Computed values

compound & system & method & result \\
\hline
second transition state in the aqueous cleavage of the Si-H bond of SiH2(GeH3)-H (a cluster model of SiGe) by water (helped by NH3) & 3 further explicit waters, etchant at 1 mol/L, associative path; at this point: Si-H breaks and H transfer & ωB97M-V/SMD//B3LYP-D4 & WBI(Si–H_leaving) 0.30; central Si atomic charge (IAO) 0.77 e; partial charge on the leaving hydrogen from intrinsic atomic orbital analysis -0.28 e \\
transition state in the aqueous cleavage of the Si-H bond of SiH3-H by water (helped by H3PO4) & 3 further explicit waters, etchant at 1 mol/L, direct path with no adduct; at this point: Si-O forms, Si-H breaks and 4 H transfers & ωB97M-V/SMD//B3LYP-D4 & WBI(Si–H_leaving) 0.41; central Si atomic charge (IAO) 0.81 e; partial charge on the leaving hydrogen from intrinsic atomic orbital analysis -0.22 e; Si-O Wiberg bond order (forming bond) 0.38 \\
the intermediate in the aqueous cleavage of the Si-H bond of Si(SiH3)3-H (a cluster model of silicon) by HF2⁻ & 4 further explicit waters, etchant at 1 mol/L, associative path; at this point: adduct & ωB97M-V/SMD//B3LYP-D4 & WBI(Si–H_leaving) 0.91; central Si atomic charge (IAO) 0.34 e; partial charge on the leaving hydrogen from intrinsic atomic orbital analysis -0.15 e; new-bond Si–F Wiberg index 0.25 \\
intermediate in the aqueous cleavage of the Si-H bond of Si(SiH3)(OH)2-H (a cluster model of silicon) by HF with H3O⁺ & 3 further explicit waters, etchant at 1 mol/L, its parts already together, associative path; at this point: adduct & ωB97M-V/SMD//B3LYP-D4 & WBI(Si–H_leaving) 0.87; central Si atomic charge (IAO) 1.27 e; partial charge on the leaving hydrogen from intrinsic atomic orbital analysis -0.20 e; new-bond Si–F Wiberg index 0.50 \\